neodymium oxyhydride [P4/nmm], neutral hydrogen vacancy, hydrogen-rich environment
functional: r2SCAN
defect formation enthalpy ΔHf: 1.26 eV

NiAs-type IrSn [P63/mmc], neutral iridium vacancy, iridium-rich environment
functional: r2SCAN
defect formation enthalpy ΔHf: 0.64 eV